Simulation summary

| formula | symmetry | system | method | remark | result |
|---|---|---|---|---|---|
| Ca₆Al₂O | C2/m | neutral V_Al center, 36-atom host supercell, chemical potentials taken from the elemental phases | BEEF-vdW | doubtful: it includes the strain energy of another functional's geometry | defect formation energy 1.11 eV |
| Zr3Pd2In | P4/mmm | - | PBEsol | - | lowest optical phonon at the zone centre (negative if imaginary) 71.30 cm⁻¹ |
| NiV₂Se₄ | - | thin (010)-oriented layer, approximately 8 Å thick, with S on the outermost Se sites | r2SCAN | doubtful | work function 5.43 eV |
| NiAu(001) slab | P4/nmm | 20.8 Å thin film | PBEsol | doubtful | magnetocrystalline anisotropy (positive for an easy axis) 0.168 meV/atom; magnetocrystalline anisotropy per area of the film (positive for an easy axis) 4.073 mJ/m² |
| AgSe₃I | Pmna | Br_Se center (3-fold site), site fraction 1/24 | HSE06 | - | substitution energy 0.76 eV |
| Cu2HfSe3 | C2/m | (110) surface, 7.5 Å film | r2SCAN | - | calculated band gap 1.32 eV |
| MnPt₂Zn₈ | Immm | - | PBEsol | not the ground state | net moment 0.25 μB per atom |
| Mg₄Au₃Cu | R3̄m | neutral Mg_Cu center, 32-atom host supercell, chemical potentials taken from the elemental phases | PET-OMat-S (machine-learned potential) | - | defect formation energy -0.04 eV |
| Rb₂Co₂NiS₄ | Fmmm | - | HSE06 | doubtful: it includes the strain energy of another functional's geometry | energy of formation -0.92 eV per atom |
| Ba₅SrTi₄O₁₄ | Amm2 | - | PBEsol | - | energy of formation -3.12 eV per atom |
| BaAuSn₃(100) slab | I4mm | 10.0 Å thin film | PBEsol | doubtful | density of states within about 0.2 eV of the Fermi level 0.294 states/eV per atom |
| Mg₂ScVO₆ | R3 | neutral Vac_Sc center, 40 atoms per supercell | r2SCAN | - | net spin moment of the cell 2.997 μB; largest spin moment on one atom 0.602 μB |
| LaV₂Si₂C | P4/mmm | - | HSE06 | - | density of states within about 0.4 eV of the Fermi level 0.386 states/eV per atom |
| In2Ga2AlAs5 | I-4m2 | (100) surface, 8.2 Å film | HSE06 | - | calculated smallest direct gap 1.693 eV |
| Au₂Cu₂Sn₃Bi(112̄0) slab | P3m1 | 4.3 Å thin film | PBEsol | doubtful | density of states within about 0.2 eV of the Fermi level 0.416 states/eV per atom |
| MgSc₂Mn(110) slab | P4/mmm | 6.7 Å thin film | PBEsol+DMFT | - | calculated band gap 0.00 eV |